Computed values

## hydroxylated rutile SnO2(110), with 4.7 terminal OH and 4.7 bridging OH per nm², reaction Ru(tmm)(CO)3 → Ru(tmm)(CO)2* + CO (Ru(tmm)(CO)3 = tricarbonyl(trimethylenemethane)ruthenium) at a full inhibitor layer of (dimethylamino)trimethylsilane (bound by SiMe3(NMe2) + H* → SiC3H9* + C2H7N; 2.3 per nm²), less one molecule per cell,, 1.29 nm² cell
r2SCAN+rVV10 results
remark: an unconfirmed saddle; sensitive to the slab's thickness
Bader charge on the reacting O atom in the transition state: -1.25 e
Bader charge on the reacting Ru atom in the transition state: 0.88 e
Bader charge on the reacting C atom in the transition state: 1.10 e

## bare W(110), reaction Hf(NMe2)4 → Hf(NMe2)3* + NMe2* (Hf(NMe2)4 = tetrakis(dimethylamido)hafnium) at a full inhibitor layer of CF3C2H4SH (bound by CF3C2H4SH → C3H4SF3* + ½ H2; 6.1 per nm²), less one molecule per cell,, 1.48 nm² cell
rev-vdW-DF2//r2SCAN+rVV10 results
remark: not checked against measurements; a surface atom is drawn up, over an unknown barrier; from a constrained structure, not a true saddle; the reference layer relaxed to a lower form
ΔE‡ relative to the separated reactants: 4.86 eV
activation energy E$_{a}$ referenced to the adsorbed state: 5.35 eV
ΔE$_{TS}$ = E$_{TS}$(with inhibitor) − E$_{TS}$(without inhibitor), best site on each surface: 7.86 eV